Simulation summary

At the r2SCAN + T-matrix and Boltzmann transport level, a substitutional Er impurity at the Si site in 3C-silicon carbide (F-43m) (charge 0, 1 unpaired e⁻, defect conc. 1E20/cm³) (remark: this method missed its lab check; leaves out scattering by the defect's spin or reorientation; may not be converged in the phonon mesh) shows a lattice thermal conductivity κL at 200 K of 186 W/m-K, a lattice thermal conductivity κL at 400 K of 135 W/m-K and a lattice thermal conductivity κL at 600 K of 104 W/m-K.
According to HSE06 (partly with r2SCAN force constants) + T-matrix and Boltzmann transport, a substitutional As impurity at the O site in monoclinic zirconia (P21/c) (3-fold O site, q = +5, relaxed to an off-site As_i–V_O-like geometry, no phonon–carrier scattering, defect density 1e20 cm⁻³, isotropic average) (remark: the same calculation in r2SCAN missed its lab check on dopants that give free carriers; the defect's scattering is probably a little low; the host's anharmonic force constants fit less well than usual) has a lattice thermal conductivity κL at 200 K of 9.58 W/m-K, a lattice thermal conductivity κL at 400 K of 5.92 W/m-K and a lattice thermal conductivity κL at 600 K of 4.49 W/m-K.
At the r2SCAN + T-matrix and Boltzmann transport level, an interstitial P atom in wurtzite aluminum nitride (P63mc) (direction-averaged, q = +5, n_def = 1e20 cm⁻³, carrier-phonon scattering not included) (remark: this method missed its lab check on dopants that give free carriers; the defect's scattering is probably a little low; its structure depends on the supercell's size) shows a lattice thermal conductivity κL at 200 K of 209 W/m-K, a lattice thermal conductivity κL at 400 K of 100 W/m-K and a lattice thermal conductivity κL at 600 K of 71.5 W/m-K.
At the r2SCAN + T-matrix and Boltzmann transport level, Pt on Zn's site in wurtzite ZnO (P63mc) (charge -1, 1 unpaired electron, Pt relaxed off the site, no free-carrier scattering, 1e20 defects/cm³, averaged over directions) (remark: this method missed its lab check on dopants that give free carriers; the defect's scattering is probably a little low; leaves out scattering by the defect's spin or reorientation) shows a lattice thermal conductivity κL at 200 K of 25.8 W/m-K, a lattice thermal conductivity κL at 400 K of 16.3 W/m-K and a lattice thermal conductivity κL at 600 K of 11.8 W/m-K.
At the HSE06 (partly with r2SCAN force constants) + T-matrix and Boltzmann transport level, F on Se's site in zinc-blende ZnSe (F-43m) (charge +1, F relaxed off the site, no free-carrier scattering, 1e20 defects/cm³) (remark: the same calculation in r2SCAN missed its lab check on dopants that give free carriers; the defect's scattering is probably a little low) shows a lattice thermal conductivity κL at 200 K of 11.9 W/m-K, a lattice thermal conductivity κL at 400 K of 7.16 W/m-K and a lattice thermal conductivity κL at 600 K of 5.07 W/m-K.
At the PBEsol (partly with r2SCAN force constants) + T-matrix and Boltzmann transport level, interstitial Fe in wurtzite GaN (P63mc) (charge +3, 5 unpaired electrons, no free-carrier scattering, 1e20 defects/cm³, averaged over directions) (remark: the same calculation in r2SCAN missed its lab check on dopants that give free carriers; the defect's scattering is probably a little low; leaves out scattering by the defect's spin or reorientation) shows a lattice thermal conductivity κL at 200 K of 145 W/m-K, a lattice thermal conductivity κL at 400 K of 73.4 W/m-K and a lattice thermal conductivity κL at 600 K of 52.1 W/m-K.
At the HSE06 (partly with r2SCAN force constants) + T-matrix and Boltzmann transport level, Na on Si's site in zinc-blende GeSi (F-43m) (ordered model, neutral, 1 unpaired electron, 1e20 defects/cm³) (remark: the same calculation in r2SCAN missed its lab check; leaves out scattering by the defect's spin or reorientation; may not be converged in the phonon mesh; the change in the bonds probably reaches beyond the atoms calculated; rough, as its spin state depends on the k-points; the real, disordered material conducts heat much less well; rough, as an atom is too loosely held to be harmonic) shows a lattice thermal conductivity κL at 200 K of 35.3 W/m-K, a lattice thermal conductivity κL at 400 K of 26.5 W/m-K and a lattice thermal conductivity κL at 600 K of 21.9 W/m-K.
According to r2SCAN + T-matrix and Boltzmann transport, a substitutional vanadium impurity at the Al site in alpha-alumina (R-3c) (neutral defect with 2 unpaired electrons, concentration 1 × 10²⁰ cm⁻³, directionally averaged) (remark: this method missed its lab check; leaves out scattering by the defect's spin or reorientation) has a lattice thermal conductivity κL at 200 K of 65.8 W/m-K, a lattice thermal conductivity κL at 400 K of 25.3 W/m-K and a lattice thermal conductivity κL at 600 K of 16.4 W/m-K.
At the r2SCAN + T-matrix and Boltzmann transport level, La on Be's site in wurtzite BeO (P63mc) (charge +1, no free-carrier scattering, 1e20 defects/cm³, averaged over directions) (remark: this method missed its lab check on dopants that give free carriers; the defect's scattering is probably a little low) shows a lattice thermal conductivity κL at 200 K of 123 W/m-K, a lattice thermal conductivity κL at 400 K of 97.6 W/m-K and a lattice thermal conductivity κL at 600 K of 75.3 W/m-K.
According to HSE06 (partly with r2SCAN force constants) + T-matrix and Boltzmann transport, a substitutional Ag impurity at the In site in indium gallium zinc oxide (ZnInGaO4) (R3m) (ordered structure, neutral defect, 2 unpaired electrons, defect concentration 1 × 10²⁰ cm⁻³, directionally averaged) (remark: the same calculation in r2SCAN missed its lab check; leaves out scattering by the defect's spin or reorientation; the change in the bonds probably reaches beyond the atoms calculated; the real, disordered material conducts heat much less well) has a lattice thermal conductivity κL at 200 K of 39.7 W/m-K, a lattice thermal conductivity κL at 400 K of 16.5 W/m-K and a lattice thermal conductivity κL at 600 K of 10.4 W/m-K.
At the PBEsol (partly with r2SCAN force constants) + T-matrix and Boltzmann transport level, interstitial Mg in zinc-blende InAs (F-43m) (charge +2, no free-carrier scattering, 1e20 defects/cm³) (remark: the same calculation in r2SCAN missed its lab check on dopants that give free carriers; the defect's scattering is probably a little low; the host's gap nearly or wholly closes in this functional) shows a lattice thermal conductivity κL at 200 K of 21.6 W/m-K, a lattice thermal conductivity κL at 400 K of 10.7 W/m-K and a lattice thermal conductivity κL at 600 K of 6.90 W/m-K.
At the PBEsol (partly with r2SCAN force constants) + T-matrix and Boltzmann transport level, an interstitial P atom in monoclinic hafnium oxide (direction-averaged, q = +3, n_def = 1e20 cm⁻³, carrier-phonon scattering not included) (remark: the same calculation in r2SCAN missed its lab check on dopants that give free carriers; the defect's scattering is probably a little low; the host's anharmonic force constants fit less well than usual) shows a lattice thermal conductivity κL at 200 K of 14.0 W/m-K, a lattice thermal conductivity κL at 400 K of 7.66 W/m-K and a lattice thermal conductivity κL at 600 K of 5.50 W/m-K.